Computed values

Task: estimate the GGA-PBEsol result for F_N in the TiN(001)–m-ZrO2(010)–TiN(001) capacitor stack with 5.5 surplus O per nm² (in the electrode's outer plane at interface 1, at a site bonded to 5 Ti, 9.2×10¹³ per cm²) (remark: one site in one model; not checked against measurements).
Answer: E_f at the electrode's E_F (F2 and N2 molecule references) -2.29 eV

Q: What does HSE06-D3(BJ)//r2SCAN+rVV10 give for the reaction O-H* + HfCl4 → O-HfCl3* + HCl on OH-terminated amorphous HfO2 (6.7 OH nm⁻²) (1.19 nm² cell) (remark: r2SCAN+rVV10 missed its lab check on barriers; one patch of a glass that a learned potential made)?
A: The activation energy E_a referenced to the adsorbed state is 1.26 eV and the transition-state energy relative to the separated reactants is -1.77 eV.

Q: What does HSE06 on r2SCAN geometries give for an O atom (bonded to 1 In, 1 Ga and 1 Zn; 2.87 Å from the defect) at an O vacancy holding two H (charge 0; as two H on metals; the missing O was bonded to 2 In and 1 Ga; nearest metals Ga at 1.9 Å, In at 2.3 Å, In at 2.3 Å, In at 3.5 Å and Zn at 4.0 Å) in a-InGaZnO4 (low density, 4.75 g/cc) (remark: such values missed their lab check; a learned potential made the glass; the sign means little, as η is near 1)?
A: The C_Q (e²qQ/h) of ¹⁷O is -5.00 MHz.

Q: What does LC-ωPBE-D3(BJ)/SMD//B3LYP-D4 give for Si–Ge bond cleavage in SiHF2-GeH3 (a cluster model of SiGe) by F⁻ in aqueous solution (3 further explicit waters, etchant at 1 mol/L, associative path) (remark: this method missed its lab check; ωB97M-V's barriers for Ge and SiGe are far above those from measured etch rates)?
A: The free energy of activation ΔG_act (25 °C, max. rise from reactants or any prior minimum) is 66.0 kJ mol⁻¹ and the log10 of the Eyring rate constant per bond (s⁻¹) at 25 °C and 1 M etchant is 1.2.